chalcopyrite N2SnZn, P = 2.5 GPa by PBEsol => lowest zone-center optical phonon frequency (negative if imaginary) 135.9 1/cm
AgCuMgSnTe4 (space group I-4, #82), ε = +2% along [001], all other strain components zero by MACE-MPA-0 (machine-learned potential) => lowest zone-center optical phonon frequency (negative if imaginary) 40.89 1/cm
LaRh2Zn4 (space group I4/mmm, #139) by HSE06 => lowest zone-center optical phonon frequency (negative if imaginary) 74.66 1/cm
AuIrSe2 (space group R-3m) by PET-OMat-S (machine-learned potential) => lowest zone-center optical phonon frequency (negative if imaginary) 63.58 1/cm
Nb7Au (space group P4/mmm) by rev-vdW-DF2 => lowest zone-center optical phonon frequency (negative if imaginary) 94.20 1/cm
TaGa2Al3 (space group P-4m2) by HISS => lowest zone-center optical phonon frequency (negative if imaginary) 102.0 1/cm
TiSn2O6 (space group P-31m) by PBEsol => lowest zone-center optical phonon frequency (negative if imaginary) 77.33 1/cm, one-third of the trace of the high-frequency dielectric tensor 5.965, mean long-wavelength refractive index 2.442, optical anisotropy Δn (n_e − n_o) 0.001
S8Sn2TaZr (space group C2/m, #12) by r2SCAN => lowest zone-center optical phonon frequency (negative if imaginary) -36.84 1/cm
ZrPtZnIn (space group F-43m) by PBEsol => lowest zone-center optical phonon frequency (negative if imaginary) 100.2 1/cm
NbTaAl (space group Imma) by vdW-DF-cx => lowest zone-center optical phonon frequency (negative if imaginary) 45.06 1/cm
Ag2Ca3Zn (space group P4/mmm, #123) by PBEsol => lowest zone-center optical phonon frequency (negative if imaginary) 64.09 1/cm, 300 K lattice-scattering resistivity in the basal plane 16.97 uOhm cm, ρ_ph(300 K) along c 15.65 uOhm cm, electron-phonon coupling parameter 0.452, electronic mean free path at T = 300 K 6.849 nm
In3GaAsSb3 (space group R3m) by r2SCAN => lowest zone-center optical phonon frequency (negative if imaginary) 30.61 1/cm, direction-averaged lattice contribution to the thermal conductivity at 300 K 12.14 W/m·K, lattice contribution to the thermal conductivity normal to the c axis at 300 K 12.68 W/m·K, κ_l,avg (300 K, no isotope scattering) 12.22 W/m·K